harmonic transition-state theory on RPBE//rev-vdW-DF2 run on the reaction Al(CH3)3Cl* + MoOCl3* → Al(CH3)2Cl* + MoO(CH3)Cl3* on Mo(321) (remark: only an estimate, as no saddle converged; further bonds break past the saddle) finished: log₁₀(k1/s⁻¹), forward step, per site with θ = 1 for each adsorbed reactant, T = 200 °C = 5.2, log₁₀(k1/s⁻¹), forward step, per site with θ = 1 for each adsorbed reactant, T = 300 °C = 6.6, log₁₀(k1/s⁻¹), forward step, per site with θ = 1 for each adsorbed reactant, T = 400 °C = 7.6, lg(k_rev/s⁻¹) at 300 °C, site-normalised, unit coverages = 5.2
harmonic transition-state theory on RPBE//rev-vdW-DF2 run on surface step TiF* + H* → Ti* + HF* on TiN(100) terminated by both N and Ti (remark: a structure isn't fully relaxed; freeing the products takes more than this barrier; a reactant or product has no intact minimum) finished: log₁₀(k1/s⁻¹), forward step, per site with θ = 1 for each adsorbed reactant, T = 200 °C = -10.1, log₁₀(k1/s⁻¹), forward step, per site with θ = 1 for each adsorbed reactant, T = 300 °C = -6.1, log₁₀(k1/s⁻¹), forward step, per site with θ = 1 for each adsorbed reactant, T = 400 °C = -3.2